First-principles data

1. Mn2MoN3 (Cmcm): DFT-PBE largest atomic moment 2.74 μB, magnetisation 0.00 T, size of the spin polarisation at Fermi level 0.0 %, lead of parallel spins over the best other order -34 meV per magnetic atom
2. C8H6O4S2 (P-1): r²SCAN+D4 density 1.73 g/cm³, energy above competing phases 177 meV/atom
3. ordered Hg0.5Cd0.5Te (Pbam): r²SCAN+rVV10 shear modulus 11 GPa, Young's modulus 29 GPa
4. LiInS2 (lithium indium sulfide) (Cm): a fit to the RPA's screening (on r²SCAN's bands) inverse range of the screening 1.19 Å⁻¹
5. LuScFe3Co (P63mc): DFT-r2SCAN energy of formation -0.2 eV per atom
6. Cr2NF3 (Imm2): r²SCAN+U energy of formation -1.9 eV per atom
7. Tm4MgS7 (P63): DFT-r2SCAN energy of formation -2.2 eV per atom
8. V2IrSi (Ama2): DFT-r2SCAN largest atomic moment 0.50 μB, magnetisation 0.00 T, size of the spin polarisation at Fermi level 0.0 %, lead of parallel spins over the best other order -6 meV per magnetic atom